In3Sc3YN7 (space group R3m) / PBEsol / formation energy per atom -1.07 eV atom⁻¹
Hg2CdMgSe4 (space group Pmm2) / PBE / formation energy per atom -0.59 eV atom⁻¹
B19 PtMo / PET-OMAD-S (machine-learned potential) / formation energy per atom -0.36 eV atom⁻¹
Nb2S3Se (space group P3m1) / rev-vdW-DF2 / formation energy per atom -1.12 eV atom⁻¹
lithium indium disulfide (space group Pmmm) / PET-OMAD-S (machine-learned potential) / formation energy per atom -0.61 eV atom⁻¹
BAlSbAs (space group Cm) / LDA (remark: doubtful: it includes the strain energy of another functional's geometry) / formation energy per atom 0.12 eV atom⁻¹
ZrLaNO2 (space group Pmma) / PBE / formation energy per atom -2.62 eV atom⁻¹
In2GaAlAs4 (space group Cm) / WC (remark: doubtful: it includes the strain energy of another functional's geometry) / formation energy per atom -0.29 eV atom⁻¹
Al2NP (space group Pmc21) / PBE+D4 / formation energy per atom -0.90 eV atom⁻¹
PdRuFe2 (space group P4/mmm) / LDA (remark: not the ground state; doubtful: it includes the strain energy of another functional's geometry) / formation energy per atom 0.15 eV atom⁻¹
Ni3PdGe4 (space group Pm) / AM05 (remark: doubtful: it includes the strain energy of another functional's geometry) / formation energy per atom -0.36 eV atom⁻¹
scandium tellurate (space group R-3) / MACE-MPA-0 (machine-learned potential) / formation energy per atom -2.53 eV atom⁻¹